Calculated properties

PET-MAD-S 1.6+D3(BJ) (machine-learned potential) gives Hf₄N₄AtBr₃ (Fmm2) a Hill shear modulus of 25.99 GPa, a polycrystalline Young's modulus (Hill) of 63.71 GPa, a maximum zone-centre phonon frequency ω_max of the modelled cell of 759.4 cm⁻¹, a ΔE_mix vs. Pmmn HfNAt and Pmmn HfNBr of 0.500 meV atom⁻¹ and a Poisson's ratio (Hill) of 0.226.